Computed values

crystal; space group; functional; result
MnTi2NbO8; Cmmm; r2SCAN+U; "electron density of states mass 11 m_e; effective density of conduction states at 300 K 9.5e+20 per cm³; distance to the next conduction band of its spin 0.52 eV; hole mass 3.9 m_e; hole density of states mass 10 m_e; effective density of valence states at 300 K 7.9e+20 per cm³"
Na2ScCrF8; Cmmm, no. 65; r2SCAN+U; "electron density of states mass 16 m_e; effective density of conduction states at 300 K 1.6e+21 per cm³; distance to the next conduction band of its spin 0.33 eV; distance to the conduction bottom of the other spin 0.79 eV; hole density of states mass 17 m_e; effective density of valence states at 300 K 1.8e+21 per cm³"